DFT results

Crystal  Space group  Case  Functional  Result
Hf₂O₃  C2/m, No. 12  -0.75% [010] uniaxial strain  PBEsol  density of states N(E) averaged over approximately E_F ± 0.2 eV 0.350 states/eV per atom; energy difference ΔE with respect to the unstrained lattice 0.387 meV per atom; uniaxial normal stress (compression negative) -1.498 GPa
ZrNi₂Cd₃  P6/mmm, No. 191  -  r2SCAN  density of states N(E) averaged over approximately E_F ± 0.2 eV 0.763 states/eV per atom